| crystal | symmetry | method | remark | result |
|---|---|---|---|---|
| ordered W$_{0.5}$Mo$_{0.5}$Pt | No. 25 | r2SCAN | metallic, and in good metals electrons carry most of the heat | electronic heat conductivity λ$_e$ at 300 K by the Wiedemann–Franz–Lorenz law 41 W/(m K); Pugh's ratio B/G 2.00; P-wave velocity V$_P$ 5.31 km/s; transverse acoustic velocity 2.91 km/s; mean sound speed 3.24 km/s; T$_{Debye}$ 390 K; κ$_{min}$ 1.0 W/(m K) |
| Cu$_3$TiS$_4$ | No. 215 | r2SCAN | metallic, and in good metals electrons carry most of the heat | Wiedemann–Franz estimate of the electron thermal conductivity in PBEsol at 300 K 5.5 W/(m K); Pugh's ratio B/G 2.40; P-wave velocity V$_P$ 4.00 km/s; transverse acoustic velocity 2.07 km/s; mean sound speed 2.32 km/s; T$_{Debye}$ 253 K; κ$_{min}$ 0.61 W/(m K) |
| TbNi4B | P6/mmm | r2SCAN | metallic, and in good metals electrons carry most of the heat | electronic heat conductivity λ$_e$ at 300 K by the Wiedemann–Franz–Lorenz law 40 W/(m K); Pugh's ratio B/G 2.08; P-wave velocity V$_P$ 5.59 km/s; transverse acoustic velocity 3.02 km/s; mean sound speed 3.37 km/s; T$_{Debye}$ 437 K; κ$_{min}$ 1.2 W/(m K) |
| YRh$_2$Zn$_3$ | No. 191 | r2SCAN | metallic, and in good metals electrons carry most of the heat | electronic heat conductivity λ$_e$ at 300 K by the Wiedemann–Franz–Lorenz law 45 W/(m K); Pugh's ratio B/G 2.73; P-wave velocity V$_P$ 4.87 km/s; transverse acoustic velocity 2.42 km/s; mean sound speed 2.71 km/s; T$_{Debye}$ 317 K; κ$_{min}$ 0.83 W/(m K) |